Task: estimate the EAM (force field) result for Pt [Fm-3m] (+2.4% biaxial strain in the (001) plane).
Answer: strain energy 11.13 meV per atom and mean in-plane stress (negative in compression) 4.566 GPa

Task: estimate the GW (G₀W₀@PBE) result for α-quartz-type BeF₂.
Answer: calculated band gap 12.95 eV